Computed values

compound  system  functional  remark  quadrupole coupling C_Q of ¹⁷O [MHz]  field-gradient asymmetry η
InGaZnO4 with an amorphous structure  O atom (bonded to 1 In, 1 Ga and 1 Zn; 2.74 Å from the defect) at interstitial H (charge -1; as H on metal; nearest metals Zn at 1.6 Å, Zn at 1.7 Å, Zn at 3.0 Å, Ga at 3.1 Å and Zn at 3.2 Å)  r²SCAN  such values missed their lab check; a learned potential made the glass; usually not the lowest form at this charge  4.44  0.64